crystal  symmetry  system  theory  result
tetragonal FeMnSb  P4/nmm, no. 129  at the lattice parameters of MnFeAs  PBE  ⟨dNN⟩ 2.457 angstrom; mean bond length between the Sb site and its 9 nearest neighbours 2.594 angstrom
rhombohedral Sc3LaB4O12  R32, no. 155  at the lattice parameters of LaFe3B4O12  PBEsol  ⟨dNN⟩ 1.510 angstrom; mean bond length between the Sc site and its 6 nearest neighbours 2.042 angstrom